Simulation summary

1. CuAg₃Hg₂Si₂S₈ [P1, No. 1], 1.5 GPa: AM05 hole effective mass (harmonic mean over directions) 0.722 m0